PBEsol predicts that As incorporated on the Sn sublattice (AsSn) in rhombohedral UAu2Sn [R-3m] (1 out of 8) has a substitution energy of 0.56 eV.
r2SCAN+rVV10 gives Ge incorporated on the Ga sublattice (GeGa) in monoclinic CuCd2GaS4 [Cm] (1 out of 4) (remark: doubtful: it includes the strain energy of another functional's geometry) a substitution energy of 1.76 eV.
r2SCAN+D3(BJ) predicts that Li substituting for Sn in SnTiNb2S8 [C2] (1 in 4) has a substitution energy of -1.62 eV.
SevenNet-l3i5 (machine-learned potential) predicts that Cl incorporated on the S sublattice (ClS) in rhombohedral Sb2SSe2 [R3m] (1 out of 7) (remark: doubtful: it includes the strain energy of another functional's geometry) has a substitution energy of -0.99 eV.
r2SCAN gives Ga substituting for Pt (next to 4 Cu and 8 Pt) in WPt6Cu [P4/mmm] (1 in 24) a substitution energy of -1.08 eV.
PET-MAD-S 1.6 (machine-learned potential) predicts that Al substituting for Hg in HgPo [P3121] (1 in 12) has a substitution energy of -0.45 eV.
r2SCAN gives Te incorporated on the Se sublattice (TeSe) (next to 2 Pd and 1 Sn) in monoclinic PdSnSe4 [C2/m] (1 out of 24) (remark: doubtful: it includes the strain energy of another functional's geometry) a substitution energy of 0.18 eV.
MACE-MPA-0 (machine-learned potential) predicts that Al substituting for Sn (site 2 of 2) in Sn3Si5 [P-4m2] (1 in 12) has a substitution energy of -0.02 eV.
PBEsol gives Sb incorporated on the Ti sublattice (SbTi) in tetragonal Hf2TiO6 [P4_2/mnm] (1 out of 4) a substitution energy of 6.07 eV.
rev-vdW-DF2 gives Cd incorporated on the Al sublattice (CdAl) (4-fold site) in hexagonal Ba5InAl5 [P-6m2] (1 out of 15) (remark: doubtful: it includes the strain energy of another functional's geometry) a substitution energy of 0.35 eV.
r2SCAN+D3(BJ)-ATM predicts that As substituting for O (next to 1 Mg and 3 Nb) in Mg3Nb6O11 [P-3m1] (1 in 22) has a substitution energy of 6.28 eV.
SevenNet-0 (machine-learned potential) gives a substitutional Mn atom (MnSi) in lonsdaleite Si (1 out of 72) a substitution energy of 1.14 eV.
HSE06 predicts that vanadium incorporated on the Sc sublattice (site 1 of 2) in rhombohedral Y3ScO6 [R-3] (1 out of 4) has a substitution energy of 2.24 eV.
r2SCAN predicts that In incorporated on the Rh sublattice (InRh) in tetragonal SrRhPF [P4/nmm] (1 out of 8) has a substitution energy of 2.60 eV.
HSE06 gives Ga incorporated on the Cd sublattice (GaCd) (next to 4 Te) in orthorhombic ordered CdS0.25Te0.75 [Pmm2] (1 out of 16) (remark: doubtful: it includes the strain energy of another functional's geometry) a substitution energy of 1.17 eV.
PBEsol gives Sn incorporated on the Sb sublattice (SnSb) (site 3 of 4) in orthorhombic In5Al2Sb7 [Imm2] (1 out of 14) a substitution energy of 0.68 eV.